Simulation summary

r²SCAN+rVV10 gives cubic Cs2AgRuCl6 (Fm-3m, no. 225) a CBM effective mass of 12.00 m_0. DFT-r2SCAN gives hexagonal Ti4AuInC2 (P-6m2, no. 187) a minimum Ti–C interatomic distance of 2.11 Å, a minimum Ti–Au interatomic distance of 2.86 Å and a minimum Ti–In interatomic distance of 3.02 Å. DFT-r2SCAN predicts that La5Sn2C2 (Pbam) has a ΔH_f of -0.64 eV/atom. DFT-r2SCAN gives orthorhombic ScGa (Cmmm, no. 65) an electronic DOS at the Fermi energy of 0.44 per eV per atom.